DFT results

crystal & symmetry & system & method & remark & result & lab value \\
\hline
monoclinic GeMg2N4Si & Pc & - & LDA & - & conduction-band effective mass 0.32 m0 & - \\
orthorhombic PdPtSi2 & Pmc2_1 & +3.6% biaxial strain in the (010) plane & r²SCAN & - & longest Si–X distance (X = first-shell neighbor) 2.933 Å; relative change in the (010) interplanar spacing -3.303 % & - \\
CaGa2S4 & Cccm & -0.75% uniaxial strain along [100] & PET-OMAD-S (machine-learned potential) & - & elastic strain energy 0.434 meV atom⁻¹; uniaxial stress σ (positive in tension) -0.864 GPa & - \\
rhombohedral La2MgO6W & R-3 & +3.6% biaxial strain in the (11-20) plane & r²SCAN & - & computed energy gap 0.21 eV & - \\
magnesite (CMgO3) & R-3c & - & r²SCAN & - & computed energy gap 5.66 eV & - \\
baddeleyite-type TiO2 & P21/c & - & revPBE & - & conduction-band effective mass 1.92 m0 & TiO2 (anatase, I41/amd): electron mass 1 m_e (single crystal) \\
MgNb3 & Pm-3m & - & PBEsol & - & formation energy from the elements 0.29 eV atom⁻¹ & - \\
HfRuSi2 & Pmma & - & SevenNet-l3i5 (machine-learned potential) & - & formation energy from the elements -0.55 eV atom⁻¹ & - \\
LiCuBr2 & P-4m2 & -1.5% biaxial strain in the (001) plane & PET-MAD-S 1.6+D3(BJ) (machine-learned potential) & - & elastic strain energy 0.588 meV atom⁻¹; average in-plane normal stress (+ tensile, − compressive) -0.300 GPa & - \\
ReSTe & - & freestanding sheet, on the lattice of NbSTe & RPBE & doubtful & net magnetic moment μ 0.02 μB/atom & - \\
cubic CaCr3O12Ti4 & Im-3 & - & r²SCAN & - & computed Eg sampled on the k-grid (possibly larger than the full-zone gap, set to 0 when less than 0.1 eV) 0.37 eV & - \\
tetragonal CdCoO2 & P4/mmm & - & PET-OMat-S (machine-learned potential) & not the ground state; without LO-TO splitting & top zone-centre optical mode 453 1/cm & - \\